r²SCAN gives AgMg₂WO₆ (space group P1) (temp. 600 K) a lattice thermal conductivity (a) of 2.3 W/(m K), a lattice thermal conductivity (b) of 2.0 W/(m K) and a lattice thermal conductivity (c) of 2.3 W/(m K).
r²SCAN gives aravaipaite (Pb₃AlF₉·H₂O) (space group P-1) a vibrational free energy (50 K) of 78 meV/atom, a vibrational free energy (100 K) of 75 meV/atom, a vibrational free energy (200 K) of 59 meV/atom, a vibrational free energy (298 K) of 35 meV/atom, a vibrational free energy (600 K) of -75 meV/atom and a vibrational free energy (1000 K) of -275 meV/atom.
HSE06 predicts that NaY(BH₄)₄ (space group C222₁) has an electronic permittivity of 2.30, a refractive index of 1.52, a birefringence of 0.008, a reflectance below the gap of 0.042 and an electronic polarisability of 17.1 Å³ per formula unit.
r²SCAN and r²SCAN+rVV10 gives Sr₂MgAs₂ (space group Cmc2₁) a refractive indices for light polarised (along a) of 2.742, a refractive indices for light polarised (along b) of 2.693 and a refractive indices for light polarised (along c) of 2.741.